[r2SCAN] amorphous InGaZnO4 of low density (4.75 g/cm³), Zn atom (bonded to 4 O; 3.39 Å from the defect) at an O vacancy holding one H (charge +1; as H on metal; the missing O was bonded to 3 In; nearest metals In at 1.9 Å, In at 2.1 Å, In at 2.1 Å, Zn at 3.2 Å and Zn at 3.4 Å) (remark: not checked against measurements; a learned potential made the glass; without the cell's charged background, about 0.2 eV higher per unit of positive charge; with the core hole its sign may differ): initial-state Zn 1s core-level shift (CLS) from the mean Zn binding energy in the defect-free film = -0.03 eV, initial-state contribution to the Zn 1s binding energy shift, referenced to the same atom with no defect present = 0.07 eV
[r2SCAN] amorphous indium zinc oxide with an atomic In:Zn ratio of 1:5, Zn atom (bonded to 4 O; 2.25 Å from the defect) at an O vacancy (charge +2; the missing O was bonded to 4 Zn; nearest metals Zn at 1.9 Å, Zn at 2.3 Å, Zn at 2.3 Å, Zn at 2.6 Å and Zn at 3.1 Å) (remark: not checked against measurements; a learned potential made the glass; without the cell's charged background, about 0.2 eV higher per unit of positive charge; with the core hole its sign may differ): initial-state Zn 1s core-level shift (CLS) from the mean Zn binding energy in the defect-free film = -0.19 eV, initial-state contribution to the Zn 1s binding energy shift, referenced to the same atom with no defect present = 0.13 eV
[r2SCAN] amorphous In-Ga-Zn oxide (In:Ga:Zn = 2:1:3), Zn atom (bonded to 4 O; 3.89 Å from the defect) at interstitial H (charge +1; as a hydroxyl; nearest metals In at 2.3 Å, Zn at 2.5 Å, In at 2.6 Å, Zn at 3.0 Å and In at 3.1 Å) (remark: not checked against measurements; a learned potential made the glass; without the cell's charged background, about 0.2 eV higher per unit of positive charge; with the core hole its sign may differ): initial-state Zn 1s core-level shift (CLS) from the mean Zn binding energy in the defect-free film = 0.03 eV, initial-state contribution to the Zn 1s binding energy shift, referenced to the same atom with no defect present = 0.07 eV
[r2SCAN] In-Ga-Zn oxide (amorphous, 1:1:2 metal atomic ratio), Zn atom (bonded to 4 O; to 5 O without the defect; 3.86 Å from the defect) at an O vacancy holding two H (charge +2; as one H on metal and a hydroxyl; the missing O was bonded to 2 In and 2 Zn; nearest metals In at 2.0 Å, Zn at 2.5 Å, In at 2.8 Å, Zn at 3.1 Å and Zn at 3.5 Å) (remark: not checked against measurements; a learned potential made the glass; without the cell's charged background, about 0.2 eV higher per unit of positive charge; with the core hole its sign may differ): initial-state Zn 1s core-level shift (CLS) from the mean Zn binding energy in the defect-free film = 0.23 eV, initial-state contribution to the Zn 1s binding energy shift, referenced to the same atom with no defect present = 0.24 eV
[r2SCAN] In-Ga-Zn oxide (amorphous, 3:1:2 metal atomic ratio), Zn atom (neighbours O at 1.89, 2.03 and 2.08 Å; H at 1.63 Å; nearest metal Ga at 2.99 Å; 1.63 Å from the defect) at an O vacancy holding two H (charge 0; as two H on metals; the missing O was bonded to 1 In, 1 Ga and 2 Zn; nearest metals Zn at 1.9 Å, Ga at 1.9 Å, Zn at 2.2 Å, In at 2.8 Å and Ga at 3.4 Å) (remark: not checked against measurements; a learned potential made the glass; with the core hole its sign may differ): initial-state Zn 1s core-level shift (CLS) from the mean Zn binding energy in the defect-free film = 0.33 eV, initial-state contribution to the Zn 1s binding energy shift, referenced to the same atom with no defect present = 0.31 eV
[r2SCAN] In-Ga-Zn oxide (amorphous, 2:1:1 metal atomic ratio), Zn atom (bonded to 4 O; 2.71 Å from the defect) at interstitial H (charge -1; as H on metal; nearest metals In at 1.8 Å, Ga at 2.6 Å, Zn at 2.7 Å, Zn at 2.7 Å and In at 2.7 Å) (remark: not checked against measurements; a learned potential made the glass; usually not the lowest form at this charge; includes a lasting rearrangement of the glass; without the cell's charged background, about 0.2 eV higher per unit of positive charge; with the core hole its sign may differ): initial-state Zn 1s core-level shift (CLS) from the mean Zn binding energy in the defect-free film = 0.03 eV, initial-state contribution to the Zn 1s binding energy shift, referenced to the same atom with no defect present = -0.04 eV
[r2SCAN] In-Ga-Zn oxide (amorphous, 1:1:4 metal atomic ratio), Zn atom (bonded to 4 O; 3.37 Å from the defect) at interstitial H (charge -1; as H on metal; nearest metals Zn at 1.7 Å, Zn at 1.7 Å, In at 2.8 Å, Ga at 3.0 Å and Zn at 3.4 Å) (remark: not checked against measurements; a learned potential made the glass; usually not the lowest form at this charge; without the cell's charged background, about 0.2 eV higher per unit of positive charge; with the core hole its sign may differ): initial-state Zn 1s core-level shift (CLS) from the mean Zn binding energy in the defect-free film = -0.19 eV, initial-state contribution to the Zn 1s binding energy shift, referenced to the same atom with no defect present = 0.00 eV
[r2SCAN] In-Ga-Zn oxide (amorphous, 2:3:1 metal atomic ratio), Zn atom (bonded to 4 O; 3.48 Å from the defect) at an O vacancy (charge +2; the missing O was bonded to 1 In, 1 Ga and 1 Zn; nearest metals In at 2.8 Å, Zn at 2.9 Å, Ga at 3.1 Å, In at 3.3 Å and Ga at 3.5 Å) (remark: not checked against measurements; a learned potential made the glass; includes a lasting rearrangement of the glass; without the cell's charged background, about 0.2 eV higher per unit of positive charge; with the core hole its sign may differ): initial-state Zn 1s core-level shift (CLS) from the mean Zn binding energy in the defect-free film = 0.12 eV, initial-state contribution to the Zn 1s binding energy shift, referenced to the same atom with no defect present = -0.01 eV
[r2SCAN] In-Ga-Zn oxide (amorphous, 1:3:6 metal atomic ratio), Zn atom (bonded to 4 O and 1 H; to 4 O without the defect; 1.83 Å from the defect) at an O vacancy holding one H (charge -1; as H on metal; the missing O was bonded to 1 In and 2 Zn; nearest metals Zn at 1.8 Å, In at 2.1 Å, Zn at 2.8 Å, Zn at 2.8 Å and Zn at 3.0 Å) (remark: not checked against measurements; a learned potential made the glass; it may ionize in a larger cell; metals trap two of the electrons, and in HSE06 such forms are almost never as stable as charge +1; without the cell's charged background, about 0.2 eV higher per unit of positive charge; with the core hole its sign may differ): initial-state Zn 1s core-level shift (CLS) from the mean Zn binding energy in the defect-free film = 0.01 eV, initial-state contribution to the Zn 1s binding energy shift, referenced to the same atom with no defect present = 0.15 eV
[r2SCAN] amorphous gallium zinc oxide with an atomic Ga:Zn ratio of 1:5, Zn atom (bonded to 4 O; 4.00 Å from the defect) (the lower in shift of 2 such) at an O vacancy holding one H (charge -1; as H on metal; the missing O was bonded to 1 Ga and 3 Zn; nearest metals Zn at 1.4 Å, Zn at 1.9 Å, Zn at 2.0 Å, Ga at 2.3 Å and Zn at 3.3 Å) (remark: not checked against measurements; a learned potential made the glass; it may ionize in a larger cell; metals trap two of the electrons, and in HSE06 such forms are almost never as stable as charge +1; without the cell's charged background, about 0.2 eV higher per unit of positive charge; with the core hole its sign may differ): initial-state Zn 1s core-level shift (CLS) from the mean Zn binding energy in the defect-free film = -0.31 eV, initial-state contribution to the Zn 1s binding energy shift, referenced to the same atom with no defect present = -0.07 eV
[r2SCAN] In-Ga-Zn oxide (amorphous, 2:1:2 metal atomic ratio), Zn atom (bonded to 4 O; 3.69 Å from the defect) at interstitial H (charge -1; as a hydroxyl; nearest metals Zn at 2.6 Å, In at 2.7 Å, In at 2.7 Å, Zn at 2.9 Å and In at 2.9 Å) (remark: not checked against measurements; a learned potential made the glass; it may ionize in a larger cell; metals trap two of the electrons, and in HSE06 such forms are almost never as stable as charge +1; without the cell's charged background, about 0.2 eV higher per unit of positive charge; with the core hole its sign may differ): initial-state Zn 1s core-level shift (CLS) from the mean Zn binding energy in the defect-free film = 0.01 eV, initial-state contribution to the Zn 1s binding energy shift, referenced to the same atom with no defect present = -0.02 eV
[r2SCAN] amorphous indium zinc oxide with an atomic In:Zn ratio of 1:1, Zn atom (bonded to 5 O; to 4 O without the defect; 3.45 Å from the defect) at an O vacancy holding one H (charge -1; as H on metal; the missing O was bonded to 3 In and 1 Zn; nearest metals In at 1.7 Å, In at 2.3 Å, In at 2.5 Å, In at 2.5 Å and Zn at 3.5 Å) (remark: not checked against measurements; a learned potential made the glass; it may ionize in a larger cell; metals trap two of the electrons, and in HSE06 such forms are almost never as stable as charge +1; without the cell's charged background, about 0.2 eV higher per unit of positive charge; with the core hole its sign may differ): initial-state Zn 1s core-level shift (CLS) from the mean Zn binding energy in the defect-free film = -0.81 eV, initial-state contribution to the Zn 1s binding energy shift, referenced to the same atom with no defect present = -0.55 eV
[r2SCAN] In-Ga-Zn oxide (amorphous, 5:1:6 metal atomic ratio), Zn atom (bonded to 4 O; 3.08 Å from the defect) at interstitial H (charge -1; as a hydroxyl; nearest metals Zn at 2.4 Å, In at 2.6 Å, In at 2.8 Å, In at 2.9 Å and In at 3.1 Å) (remark: not checked against measurements; a learned potential made the glass; metals trap two of the electrons, and in HSE06 such forms are almost never as stable as charge +1; includes a lasting rearrangement of the glass; without the cell's charged background, about 0.2 eV higher per unit of positive charge; with the core hole its sign may differ): initial-state Zn 1s core-level shift (CLS) from the mean Zn binding energy in the defect-free film = -0.06 eV, initial-state contribution to the Zn 1s binding energy shift, referenced to the same atom with no defect present = -0.06 eV
[r2SCAN] amorphous In-Zn oxide (In:Zn = 1:2), Zn atom (bonded to 4 O; 2.82 Å from the defect) at interstitial H (charge -1; as a hydroxyl; nearest metals In at 2.6 Å, Zn at 2.7 Å, In at 2.8 Å, Zn at 2.8 Å and Zn at 2.9 Å) (remark: not checked against measurements; a learned potential made the glass; metals trap two of the electrons, and in HSE06 such forms are almost never as stable as charge +1; includes a lasting rearrangement of the glass; without the cell's charged background, about 0.2 eV higher per unit of positive charge; with the core hole its sign may differ): initial-state Zn 1s core-level shift (CLS) from the mean Zn binding energy in the defect-free film = 0.39 eV, initial-state contribution to the Zn 1s binding energy shift, referenced to the same atom with no defect present = 0.00 eV
[r2SCAN] amorphous In-Ga-Zn oxide (In:Ga:Zn = 1:3:2), Zn atom (bonded to 3 O; to 4 O without the defect; 1.80 Å from the defect) at an O vacancy (charge 0; the missing O was bonded to 2 Ga and 1 Zn; nearest metals Ga at 1.6 Å, Ga at 1.7 Å, Zn at 1.8 Å, Ga at 3.7 Å and Zn at 3.9 Å) (remark: not checked against measurements; a learned potential made the glass; with the core hole its sign may differ): initial-state Zn 1s core-level shift (CLS) from the mean Zn binding energy in the defect-free film = 0.78 eV, initial-state contribution to the Zn 1s binding energy shift, referenced to the same atom with no defect present = 0.86 eV
[r2SCAN] In-Ga-Zn oxide (amorphous, 3:1:1 metal atomic ratio), Zn atom (bonded to 4 O; 3.40 Å from the defect) at interstitial H (charge -1; as H on metal; nearest metals In at 1.9 Å, In at 2.0 Å, In at 2.7 Å, Zn at 2.9 Å and In at 3.2 Å) (remark: not checked against measurements; a learned potential made the glass; usually not the lowest form at this charge; includes a lasting rearrangement of the glass; without the cell's charged background, about 0.2 eV higher per unit of positive charge; with the core hole its sign may differ): initial-state Zn 1s core-level shift (CLS) from the mean Zn binding energy in the defect-free film = -0.46 eV, initial-state contribution to the Zn 1s binding energy shift, referenced to the same atom with no defect present = -0.02 eV
[r2SCAN] amorphous In-Ga-Zn oxide (In:Ga:Zn = 1:2:1), Zn atom (bonded to 4 O; 2.42 Å from the defect) at interstitial H (charge +1; as a hydroxyl; nearest metals Zn at 2.4 Å, Zn at 2.5 Å, Zn at 2.7 Å, Ga at 3.1 Å and Ga at 3.1 Å) (remark: not checked against measurements; a learned potential made the glass; without the cell's charged background, about 0.2 eV higher per unit of positive charge; with the core hole its sign may differ): initial-state Zn 1s core-level shift (CLS) from the mean Zn binding energy in the defect-free film = 0.54 eV, initial-state contribution to the Zn 1s binding energy shift, referenced to the same atom with no defect present = 0.10 eV
[r2SCAN] In-Ga-Zn oxide (amorphous, 5:1:3 metal atomic ratio), Zn atom (bonded to 4 O; 3.65 Å from the defect) at interstitial H (charge -1; as H on metal; nearest metals In at 1.8 Å, Ga at 2.0 Å, Ga at 2.6 Å, Zn at 2.8 Å and In at 3.4 Å) (remark: not checked against measurements; a learned potential made the glass; usually not the lowest form at this charge; without the cell's charged background, about 0.2 eV higher per unit of positive charge; with the core hole its sign may differ): initial-state Zn 1s core-level shift (CLS) from the mean Zn binding energy in the defect-free film = -0.12 eV, initial-state contribution to the Zn 1s binding energy shift, referenced to the same atom with no defect present = -0.01 eV
[r2SCAN] amorphous gallium zinc oxide with an atomic Ga:Zn ratio of 1:2, Zn atom (neighbours O at 1.94, 1.99 and 2.01 Å; H at 1.69 Å; nearest metal Zn at 2.59 Å; 1.69 Å from the defect) at interstitial H (charge -1; as H on metal; nearest metals Zn at 1.7 Å, Zn at 1.7 Å, Zn at 2.6 Å, Ga at 2.6 Å and Zn at 3.4 Å) (remark: not checked against measurements; a learned potential made the glass; usually not the lowest form at this charge; without the cell's charged background, about 0.2 eV higher per unit of positive charge; with the core hole its sign may differ): initial-state Zn 1s core-level shift (CLS) from the mean Zn binding energy in the defect-free film = -0.04 eV, initial-state contribution to the Zn 1s binding energy shift, referenced to the same atom with no defect present = -0.08 eV
[r2SCAN] amorphous gallium zinc oxide with an atomic Ga:Zn ratio of 5:1, Zn atom (bonded to 4 O; 3.50 Å from the defect) at interstitial H (charge +1; as a hydroxyl; nearest metals Ga at 2.5 Å, Zn at 2.6 Å, Ga at 2.8 Å, Ga at 3.4 Å and Zn at 3.5 Å) (remark: not checked against measurements; a learned potential made the glass; includes a lasting rearrangement of the glass; without the cell's charged background, about 0.2 eV higher per unit of positive charge; with the core hole its sign may differ): initial-state Zn 1s core-level shift (CLS) from the mean Zn binding energy in the defect-free film = 0.84 eV, initial-state contribution to the Zn 1s binding energy shift, referenced to the same atom with no defect present = 0.28 eV
[r2SCAN] amorphous In-Ga-Zn oxide (In:Ga:Zn = 3:2:1), Zn atom (neighbours O at 1.93, 2.01, 2.09, 2.15 and 2.21 Å; nearest metal In at 3.07 Å), defect-free, quenched sample 1 (remark: not checked against measurements; a learned potential made the glass): initial-state Zn 1s core-level shift (CLS) from the mean Zn binding energy in the defect-free film = -0.10 eV